Formula & Case & Functional & Remark & Result \\
\hline
CH$_3$N(CH$_3$)CH$_2$CH$_2$NCH$_2$* on Si-terminated CoSi$_2$(111) & - & rev-vdW-DF2 & this method missed its lab check & E$_{ads}$ (negative if bound) -2.06 eV; formation energy E$_f$ with respect to gaseous CH$_4$, NH$_3$ and H$_2$ 4.13 eV \\
Si(nPr)(OMe)3 adsorbed on hydroxylated monoclinic ZrO2(-111), with 4.5 bridging OH per nm² & coverage 0.75 per nm², intact & ωB97M-V//r2SCAN+rVV10 & not checked against measurements; a bond of the surface opens & adsorption energy E$_{ads}$ (negative = exothermic) -2.47 eV \\
CH$_4$ adsorption on Si(100)-2×1 with a single H on each atom of every dimer & coverage 0.85 × 10¹⁴ cm⁻², molecular state & RPBE-D3//r2SCAN+rVV10 & not checked against measurements & adsorption energy E$_{ads}$ (negative = exothermic) -0.13 eV \\
MgCp2 adsorbed on bare θ-TaN(0001), ending in Ta & coverage 1.12 × 10¹⁴ cm⁻², molecular state & rev-vdW-DF2 & the same calculation in r2SCAN+rVV10 missed its lab check; partly dissociated, with a bond stretched by over 18%; the surface is metastable, as it has a lower form; at best metastable, as a reacted form is lower in r2SCAN+rVV10 & adsorption energy E$_{ads}$ (negative = exothermic) -3.30 eV \\
Pt(MeCp)Me3 adsorbed on bare MgO(100) & coverage 0.71 × 10¹⁴ cm⁻², molecular state & r2SCAN+rVV10 & not checked against measurements & adsorption energy E$_{ads}$ (negative = exothermic) -0.73 eV \\
acetylacetone (enol) adsorbed on bare C54-TiSi2(001) & coverage 0.64 × 10¹⁴ cm⁻², molecular state & r2SCAN+rVV10 & not checked against measurements; the thin slab distorts; the surface is metastable, as it has a lower form & adsorption energy E$_{ads}$ (negative = exothermic) -2.44 eV \\
Al(acac)3 adsorbed on α-cristobalite SiO2(101) with 4.9 single silanols per nm² & coverage 0.61 × 10¹⁴ cm⁻², molecular state & rev-vdW-DF2//r2SCAN+rVV10 & the same calculation in r2SCAN+rVV10 missed its lab check & adsorption energy E$_{ads}$ (negative = exothermic) -1.30 eV \\
SiMe4 adsorbed on bare α-Al2O3(0001) & coverage 0.73 per nm², intact & ωB97M-V//r2SCAN+rVV10 & not checked against measurements & adsorption energy E$_{ads}$ (negative = exothermic) -0.80 eV \\